DFT results

## a-InGaZnO4 (cooling rate 270 K/ps), Zn atom (neighbours O at 1.86, 1.95 and 2.10 Å; H at 1.69 Å; nearest metal Zn at 2.70 Å; 1.69 Å from the defect) at an O vacancy holding one H (charge 0; as H on metal; the missing O was bonded to 1 In and 3 Zn; nearest metals Zn at 1.9 Å, Zn at 2.1 Å, Zn at 2.3 Å, In at 2.5 Å and Ga at 3.7 Å)
DFT-r2SCAN results
remark: a learned potential made the glass; the structure isn't a minimum in HSE06; this form is never the stable one in HSE06
net s spin on the atom (in its PAW sphere): 0.003 electrons
net p spin on the atom (in its PAW sphere): 0.005 electrons
net d spin on the atom (in its PAW sphere): 0.002 electrons

## amorphous Ga-Zn oxide (Ga:Zn = 2:1), Zn atom (neighbours O at 1.87, 1.95, 1.97 and 2.04 Å; nearest metal Ga at 2.95 Å; 4.42 Å from the defect) at an O vacancy holding one H (charge 0; as H on metal; the missing O was bonded to 3 Ga; nearest metals Ga at 1.7 Å, Ga at 2.0 Å, Ga at 2.0 Å, Zn at 3.5 Å and Ga at 3.5 Å)
HSE06 on r2SCAN geometries results
remark: a learned potential made the glass; this form is never the stable one in HSE06
net s spin on the atom (in its PAW sphere): 0.004 electrons
net p spin on the atom (in its PAW sphere): 0.003 electrons
net d spin on the atom (in its PAW sphere): 0.001 electrons

## amorphous In-Ga mixed oxide with a molar In-to-Ga ratio of 1:2, Ga atom (neighbours O at 1.84, 1.86 and 1.88 Å; nearest metal Ga at 3.01 Å; 2.94 Å from the defect) with the most spin in its sphere at an O vacancy holding one H (charge 0; as H on metal; the missing O was bonded to 1 In and 2 Ga; nearest metals Ga at 1.8 Å, In at 2.2 Å, Ga at 2.3 Å, Ga at 3.3 Å and Ga at 3.7 Å)
DFT-r2SCAN results
remark: a learned potential made the glass; this form is never the stable one in HSE06
net s spin on the atom (in its PAW sphere): 0.130 electrons
net p spin on the atom (in its PAW sphere): 0.123 electrons
net d spin on the atom (in its PAW sphere): 0.001 electrons

## amorphous Ga-Zn mixed oxide with a molar Ga-to-Zn ratio of 1:5, Ga atom (neighbours O at 1.82, 1.86 and 1.93 Å; nearest metal Zn at 2.57 Å; 1.89 Å from the defect) with the most spin in its sphere at an O vacancy holding one H (charge 0; as H on metal; the missing O was bonded to 1 Ga and 2 Zn; nearest metals Zn at 1.6 Å, Ga at 1.9 Å, Zn at 1.9 Å, Zn at 3.1 Å and Zn at 3.5 Å)
DFT-r2SCAN results
remark: a learned potential made the glass; it may ionize in a larger cell; this form is never the stable one in HSE06
net s spin on the atom (in its PAW sphere): 0.106 electrons
net p spin on the atom (in its PAW sphere): 0.114 electrons
net d spin on the atom (in its PAW sphere): 0.013 electrons

## amorphous In-Ga-Zn-O (In:Ga:Zn = 1:1:2), Zn atom (neighbours O at 1.87, 1.90 and 1.96 Å; nearest metal In at 2.80 Å; 2.21 Å from the defect) at an O vacancy with one H 3.1 Å away (charge 0; as H on metal; the missing O was bonded to 2 Ga and 1 Zn; the metals nearest to the vacant site are In at 1.9 Å, Zn at 2.2 Å, Ga at 2.7 Å, In at 3.0 Å and Ga at 3.1 Å)
DFT-r2SCAN results
remark: a learned potential made the glass; it may ionize in a larger cell; this form is never the stable one in HSE06
net s spin on the atom (in its PAW sphere): 0.012 electrons
net p spin on the atom (in its PAW sphere): 0.017 electrons
net d spin on the atom (in its PAW sphere): 0.013 electrons

## amorphous In-Ga-Zn-O (In:Ga:Zn = 1:4:1), H atom (nearest O at 0.966 and 2.48 Å; its O has Ga at 1.94 Å (which has 6 O), In at 2.28 Å (6 O)) at an O vacancy with one H 3.0 Å away (charge 0; as a hydroxyl; the missing O was bonded to 1 In and 2 Ga; the metals nearest to the vacant site are Ga at 1.4 Å, In at 1.7 Å, Ga at 1.7 Å, Ga at 3.3 Å and Ga at 3.4 Å)
HSE06 on r2SCAN geometries results
remark: a learned potential made the glass; it may ionize in a larger cell
net s spin on the atom (in its PAW sphere): 0.000 electrons